DFT results

a-InGaZnO₄ (low density, 5.24 g/cc), O atom (bonded to 2 In and 2 Zn; 3.12 Å from the defect) at an O vacancy (charge +2; the missing O was bonded to 1 In, 1 Ga and 1 Zn; nearest metals Zn at 2.2 Å, Ga at 3.0 Å, Zn at 3.4 Å, In at 3.4 Å and Zn at 3.4 Å) / HSE06 on r2SCAN geometries (remark: such values missed their lab check; a learned potential made the glass; the structure isn't a minimum in HSE06; includes a lasting rearrangement of the glass) / ¹⁷O quadrupolar coupling constant C_Q: -3.59 MHz
quartz (SiO₂) [P3₂21], complex formed by a C dopant on a Si site and a K interstitial (C(Si)–Kᵢ), charge +1, atom: K with 8 O at 2.39 to 3.21 Å, 1 C at 2.95 Å and 3 Si at 3.02 to 3.05 Å, part of the defect / PBEsol ΔSCF on r2SCAN geometries (remark: such values missed their lab check, which had only other elements) / K 2p core-level binding energy shift relative to interstitial K in charge state +1: -0.14 eV